Calculated properties

| formula | space group | theory | remark | result |
|---|---|---|---|---|
| AlGeSe | R-3m | r²SCAN + SOC | The undoped crystal's own electrons and holes change the coefficient by 10 μV/K or more up to 10¹⁸ per cm³ at 900 K, and the second set's often at heavier doping and lower temperature too. Those values hang on the gap, and on giving electrons and holes the same relaxation time. r2SCAN usually makes a gap too narrow. HSE06 gives these bands a gap of 1.27 eV | thermoelectric power of the undoped crystal at 900 K 30 μV K⁻¹ |
| BiSb3Te6 | R-3m | r²SCAN + SOC | The undoped crystal's own electrons and holes change the coefficient by 10 μV/K or more up to 10¹⁸ per cm³ at 300 K, up to 10¹⁹ at 600 K and up to 10²⁰ at 900 K, and the second set's often at heavier doping and lower temperature too. Those values hang on the gap, and on giving electrons and holes the same relaxation time. r2SCAN usually makes a gap too narrow. HSE06 gives these bands a gap of 0.14 eV | undoped thermopower at 900 K with ∇T along a 21 μV K⁻¹ |
| WMo2Te6 | P3m1 | r²SCAN + SOC | The undoped crystal's own electrons and holes change the coefficient by 10 μV/K or more up to 10¹⁸ per cm³ at 600 K and up to 10¹⁹ at 900 K, and the second set's often at heavier doping and lower temperature too. Those values hang on the gap, and on giving electrons and holes the same relaxation time. r2SCAN usually makes a gap too narrow. HSE06 gives these bands a gap of 0.87 eV | undoped thermopower at room temperature with ∇T along a 230 μV K⁻¹; Seebeck coefficient along c at zero doping and T = 300 K -1360 μV K⁻¹; Seebeck coefficient along c at zero doping and T = 600 K -800 μV K⁻¹; Seebeck coefficient along c at zero doping and T = 900 K -611 μV K⁻¹ |
| monoclinic Sr2AlSiP | P21/m | HSE06 + SOC | - | intrinsic S at T = 900 K along the principal axis with the smallest σ -47 μV K⁻¹ |
| hexagonal Ba3BiN | P63/mmc | HSE06 + SOC | - | undoped thermopower at 600 K with ∇T along a 190 μV K⁻¹; undoped thermopower at 900 K with ∇T along a 131 μV K⁻¹; Seebeck coefficient along c at zero doping and T = 600 K 418 μV K⁻¹; Seebeck coefficient along c at zero doping and T = 900 K 191 μV K⁻¹ |
| orthorhombic ordered BaTe0.5Se0.5 | Pmmn | HSE06 + SOC | - | undoped thermopower at 900 K with ∇T along a -599 μV K⁻¹; intrinsic Seebeck coefficient along the b axis at 900 K -263 μV K⁻¹; Seebeck coefficient along c at zero doping and T = 900 K -792 μV K⁻¹ |
| Y2MgTe4 | C2/m | HSE06 + SOC | - | Seebeck coefficient S of the undoped material at 600 K along the axis of second-highest conductivity -53 μV K⁻¹ |
| monoclinic BeAs2 | P21/c | HSE06 + SOC | - | Seebeck coefficient S of the undoped material in its most conductive direction at 600 K 20 μV K⁻¹; Seebeck coefficient S of the undoped material at 600 K along the axis of second-highest conductivity 442 μV K⁻¹; intrinsic S at T = 600 K along the principal axis with the smallest σ -458 μV K⁻¹ |
| monoclinic Tl2ZrS3 | P21/m | HSE06 + SOC | - | thermoelectric power of the undoped crystal at 600 K 267 μV K⁻¹ |
| PbCl2-type ThS2 | Pnma | HSE06 + SOC | - | intrinsic Seebeck coefficient along the b axis at 900 K 87 μV K⁻¹ |
| rucklidgeite (PbBi2Te4) | R-3m | HSE06 + SOC | - | undoped thermopower at 900 K with ∇T along a 15 μV K⁻¹ |
| Cu2CdSnTe2S2 | Fmm2 | HSE06 + SOC | - | undoped thermopower at room temperature with ∇T along a -29 μV K⁻¹; undoped thermopower at 600 K with ∇T along a 8 μV K⁻¹; undoped thermopower at 900 K with ∇T along a 29 μV K⁻¹; intrinsic Seebeck coefficient along the b axis at room temperature -810 μV K⁻¹; intrinsic Seebeck coefficient along the b axis at 600 K -501 μV K⁻¹; intrinsic Seebeck coefficient along the b axis at 900 K -376 μV K⁻¹ |
| monoclinic SrAuScTe3 | P21/m | HSE06 + SOC | - | thermoelectric power of the undoped crystal at 900 K 13 μV K⁻¹ |
| YbPo | Fm-3m | HSE06 + SOC | - | thermoelectric power of the undoped crystal at room temperature -90 μV K⁻¹; thermoelectric power of the undoped crystal at 600 K -86 μV K⁻¹; thermoelectric power of the undoped crystal at 900 K -108 μV K⁻¹ |
| molybdenite (MoS2) | P63/mmc | r²SCAN + SOC | The undoped crystal's own electrons and holes change the coefficient by 10 μV/K or more up to 10¹⁸ per cm³ at 900 K, and the second set's often at heavier doping and lower temperature too. Those values hang on the gap, and on giving electrons and holes the same relaxation time. r2SCAN usually makes a gap too narrow. HSE06 gives these bands a gap of 1.42 eV | Seebeck coefficient along c at zero doping and T = 900 K 188 μV K⁻¹ |
| orthorhombic Sr2Pd3P3 | Immm | r²SCAN + SOC | The undoped crystal's own electrons and holes change the coefficient by 10 μV/K or more up to 10²¹ per cm³ at 300 K, up to 10²¹ at 600 K and up to 10²¹ at 900 K, and the second set's often at heavier doping and lower temperature too. Those values, of which some even have their sign reversed, hang on the overlap, and on giving electrons and holes the same relaxation time. r2SCAN can close a real gap | undoped thermopower at room temperature with ∇T along a -4 μV K⁻¹; undoped thermopower at 600 K with ∇T along a -5 μV K⁻¹; undoped thermopower at 900 K with ∇T along a -6 μV K⁻¹; intrinsic Seebeck coefficient along the b axis at room temperature -2 μV K⁻¹; intrinsic Seebeck coefficient along the b axis at 600 K -6 μV K⁻¹ |
| orthorhombic Ba2YGeS5 | Cmc21 | r²SCAN + SOC | The undoped crystal's own electrons and holes change the coefficient by 10 μV/K or more up to 10²¹ per cm³ at 300 K, up to 10²¹ at 600 K and up to 10²¹ at 900 K, and the second set's often at heavier doping and lower temperature too. Those values, of which some even have their sign reversed, hang on the overlap, and on giving electrons and holes the same relaxation time. r2SCAN can close a real gap | undoped thermopower at room temperature with ∇T along a 0 μV K⁻¹; intrinsic Seebeck coefficient along the b axis at room temperature -3 μV K⁻¹ |
| naldrettite (Pd2Sb) | - | HSE06 + SOC | - | Seebeck coefficient along c at zero doping and T = 900 K -7 μV K⁻¹ |
| monoclinic Sc2GeTe4 | C2/m | HSE06 + SOC | - | Seebeck coefficient S of the undoped material at room temperature along the axis of second-highest conductivity -415 μV K⁻¹ |
| orthorhombic BiCuSCl2 | Cmcm | HSE06 + SOC | - | Seebeck coefficient along c at zero doping and T = 600 K 188 μV K⁻¹ |
| orthorhombic NaTa3N5 | Cmcm | HSE06 + SOC | - | thermoelectric power of the undoped crystal at room temperature 4 μV K⁻¹ |
| tetragonal BaZrN2 | P4/nmm | HSE06 + SOC | - | undoped thermopower at 900 K with ∇T along a -467 μV K⁻¹; Seebeck coefficient along c at zero doping and T = 900 K 1271 μV K⁻¹ |
| trigonal Ge3Te2Se | P3m1 | HSE06 + SOC | - | undoped thermopower at 900 K with ∇T along a -20 μV K⁻¹ |
| Ge2Sb2Se5 | P-3m1 | r²SCAN + SOC | The undoped crystal's own electrons and holes change the coefficient by 10 μV/K or more up to 10¹⁸ per cm³ at 600 K and up to 10¹⁹ at 900 K, and the second set's often at heavier doping and lower temperature too. Those values hang on the gap, and on giving electrons and holes the same relaxation time. r2SCAN usually makes a gap too narrow. HSE06 gives these bands a gap of 0.38 eV | thermoelectric power of the undoped crystal at room temperature 12 μV K⁻¹ |